- second intermediate in the aqueous cleavage of the Si-N bond of Si(OSi(OH)3)(OH)2-NHSiH3 (a cluster model of nitride with silica on it) by water, 3 further explicit waters, in pure water, associative path; at this point: adduct: B3LYP-D4/C-PCM d(Si–N) for the bond to the leaving group 2.017 Å
- gaseous Si(NH2)(OMe)2⁻, singlet, anion of: amidodimethoxosilicon: ωB97X-D3(BJ) Si–N distance 1.807 Å, min. Si-O distance (centre to ligand) 1.738 Å, center-to-ligand d_max(Si–O) 1.763 Å, θ_min(N–Si–O) 94 deg, max. bond angle N-Si-O 102 deg, O–Si–O angle 98 deg
- sixth transition state in the aqueous cleavage of the Si-N bond of Si(NHSiH3)2F-NHSiH3 (a cluster model of silicon nitride) by water (helped by H2SO4), 3 further explicit waters, etchant at 1 mol/L, its parts already together, associative path; at this point: Si-N breaks: B3LYP-D4/C-PCM d(Si–N) for the bond to the leaving group 2.623 Å, magnitude of the imaginary frequency ν‡ 102 cm⁻¹
- gaseous Si(NMe2)2(OMe)⁻, singlet, anion of: bis(dimethylamido)(methoxo)silicon: ωB97X-D3(BJ) Si–N distance (center to ligand) 1.813 Å, Si–O distance 1.759 Å, N–Si–N angle 103 deg, θ_min(N–Si–O) 96 deg, max. bond angle N-Si-O 97 deg
- the third transition state in the aqueous cleavage of the Si-N bond of Si(NH2)3-NHSiH3 (a cluster model of silicon nitride) by water (helped by ethylenediamine), 3 further explicit waters, etchant at 1 mol/L, associative path; at this point: H transfer: B3LYP-D4/C-PCM d(Si–N) for the bond to the leaving group 1.783 Å, magnitude of the imaginary frequency ν‡ 979 cm⁻¹
- fourth intermediate in the aqueous cleavage of the Si-N bond of Si(NH2)F2-NHSiH3 (a cluster model of silicon nitride) by F⁻, 3 further explicit waters, etchant at 1 mol/L, associative path; at this point: adduct: B3LYP-D4/C-PCM d(Si–N) for the bond to the leaving group 1.828 Å, Si–O bond distance (new bond) 1.756 Å, angle between the newly formed bond and the leaving-group bond 91 deg
- the second intermediate in the aqueous cleavage of the Si-N bond of Si(NH2)3-NH2 (a cluster model of silicon nitride) by water (helped by NH3), 3 further explicit waters, etchant at 1 mol/L, associative path; at this point: adduct: B3LYP-D4/C-PCM d(Si–N) for the bond to the leaving group 1.775 Å, Si–O bond distance (new bond) 1.743 Å, angle between the newly formed bond and the leaving-group bond 95 deg
- first transition structure for hydrolytic Si–N bond scission aided by H₂SO₄ in Si(NH₂)₃-N(SiH₃)₂ (a molecular model of silicon nitride) in aqueous medium, 3 further explicit waters, etchant at 1 mol/L, its parts already together, associative path; at this point: Si-O forms: B3LYP-D4/C-PCM d(Si–N) for the bond to the leaving group 1.698 Å, magnitude of the imaginary frequency ν‡ 96 cm⁻¹, length of the partially formed Si-O bond 2.471 Å, angle between the forming bond and the leaving-group bond 85 deg
- the fourth transition state in the aqueous cleavage of the Si-N bond of Si(OH)3-NHSiH3 (a cluster model of silicon nitride) by water (helped by NH3), 3 further explicit waters, etchant at 1 mol/L, associative path; at this point: Si-N breaks: B3LYP-D4/C-PCM d(Si–N) for the bond to the leaving group 2.344 Å, magnitude of the imaginary frequency ν‡ 152 cm⁻¹
- second transition state in the aqueous cleavage of the Si-N bond of Si(OSiH3)3-NHSiH3 (a cluster model of silicon oxynitride) by water, 3 further explicit waters, in pure water, associative path; at this point: H transfer: B3LYP-D4/C-PCM d(Si–N) for the bond to the leaving group 1.723 Å, magnitude of the imaginary frequency ν‡ 353 cm⁻¹
- the second intermediate in the aqueous cleavage of the Si-N bond of Si(NH2)3-NHSiH3 (a cluster model of silicon nitride) by F⁻ with NH4⁺, 3 further explicit waters, etchant at 1 mol/L, its parts already together, associative path; at this point: adduct: B3LYP-D4/C-PCM d(Si–N) for the bond to the leaving group 2.041 Å, Si–F bond distance (new bond) 1.718 Å, angle between the newly formed bond and the leaving-group bond 179 deg
- third intermediate in the aqueous cleavage of the Si-N bond of Si(NH2)3-NHSiH3 (a cluster model of silicon nitride) by HF with HCl, 3 further explicit waters, etchant at 1 mol/L, its parts already together, associative path; at this point: adduct: B3LYP-D4/C-PCM d(Si–N) for the bond to the leaving group 1.781 Å
- eighth transition state in the aqueous cleavage of the Si-N bond of SiF3-NHSiH3 (a cluster model of silicon nitride) by water (helped by H2PO4⁻), 3 further explicit waters, etchant at 1 mol/L, associative path; at this point: Si-N breaks: B3LYP-D4/C-PCM d(Si–N) for the bond to the leaving group 3.289 Å, magnitude of the imaginary frequency ν‡ 42 cm⁻¹
- fourth transition state in the aqueous cleavage of the Si-N bond of SiF3-N(SiH3)2 (a cluster model of silicon nitride) by HF2⁻ with NH4⁺, 3 further explicit waters, etchant at 1 mol/L, its parts already together, associative path; at this point: Si-N breaks: B3LYP-D4/C-PCM d(Si–N) for the bond to the leaving group 3.239 Å, magnitude of the imaginary frequency ν‡ 55 cm⁻¹
- fourth transition state in the aqueous cleavage of the Si-N bond of Si(SiH3)(NH2)2-NHSiH3 (a cluster model of silicon-rich nitride) by HF with H3O⁺, 3 further explicit waters, etchant at 1 mol/L, its parts already together, associative path; at this point: 2 H transfers: B3LYP-D4/C-PCM d(Si–N) for the bond to the leaving group 1.866 Å, magnitude of the imaginary frequency ν‡ 628 cm⁻¹
- sixth intermediate in the aqueous cleavage of the Si-N bond of Si(NH2)3-NHSi(OH)3 (a cluster model of silicon nitride) by water (helped by H3PO4), 3 further explicit waters, etchant at 1 mol/L, associative path; at this point: adduct: B3LYP-D4/C-PCM d(Si–N) for the bond to the leaving group 1.711 Å, Si–O bond distance (new bond) 1.658 Å, angle between the newly formed bond and the leaving-group bond 128 deg
- fourth intermediate in the aqueous cleavage of the Si-N bond of SiF3-N(SiH3)2 (a cluster model of silicon nitride) by H2SO4, 3 further explicit waters, etchant at 1 mol/L, its parts already together, associative path; at this point: adduct: B3LYP-D4/C-PCM d(Si–N) for the bond to the leaving group 1.977 Å
- the intermediate in the aqueous cleavage of the Si-N bond of Si(OH)3-N(SiH3)2 (a cluster model of silicon nitride) by HF with HCl, 3 further explicit waters, etchant at 1 mol/L, its parts already together, associative path; at this point: adduct: B3LYP-D4/C-PCM d(Si–N) for the bond to the leaving group 2.048 Å, Si–F bond distance (new bond) 1.688 Å, angle between the newly formed bond and the leaving-group bond 177 deg
- second intermediate formed during Si–N scission of the Si3N4 model cluster Si(NH₂)₃-NHSiH₃ by NH₂O⁻ in water, 3 further explicit waters, etchant at 1 mol/L, associative path; at this point: adduct: B3LYP-D4/C-PCM d(Si–N) for the bond to the leaving group 2.120 Å, Si–O bond distance (new bond) 1.767 Å, angle between the newly formed bond and the leaving-group bond 177 deg
- fifth transition state in the aqueous cleavage of the Si-N bond of Si(NH2)2F-NHSiH3 (a cluster model of silicon nitride) by HF2⁻, 4 further explicit waters, etchant at 1 mol/L, associative path; at this point: H transfer: B3LYP-D4/C-PCM d(Si–N) for the bond to the leaving group 2.052 Å, magnitude of the imaginary frequency ν‡ 908 cm⁻¹
- third transition state in the aqueous cleavage of the Si-N bond of Si(OH)3-NHSiH3 (a cluster model of silicon nitride) by HF2⁻ with NH4⁺, 3 further explicit waters, etchant at 1 mol/L, its parts already together, associative path; at this point: Si-N breaks: B3LYP-D4/C-PCM d(Si–N) for the bond to the leaving group 2.942 Å, magnitude of the imaginary frequency ν‡ 97 cm⁻¹
- solute Si(OH)₃-NHSiH₃ in liquid H2O, before the bond indicated by the dash is attacked: B3LYP-D4/C-PCM d(Si–N) for the bond to the leaving group 1.702 Å
- fifth transition state in the aqueous cleavage of the Si-N bond of Si(NH2)2(OH)-NHSiH3 (a cluster model of silicon nitride) by water (helped by F⁻), 3 further explicit waters, etchant at 1 mol/L, associative path; at this point: Si-N breaks: B3LYP-D4/C-PCM d(Si–N) for the bond to the leaving group 2.397 Å, magnitude of the imaginary frequency ν‡ 161 cm⁻¹
- second intermediate in the aqueous cleavage of the Si-N bond of Si(NH2)3-NHBH2 (a cluster model of SiBN) by water, 3 further explicit waters, in pure water, associative path; at this point: adduct: B3LYP-D4/C-PCM d(Si–N) for the bond to the leaving group 1.869 Å